Computed values

scalar-relativistic r²SCAN gives an isolated pair of neutral Al and Ca atoms (lowest electronic state found) an energy of the next electron configuration found above the lowest (2.6 Å apart) of 0.29 eV.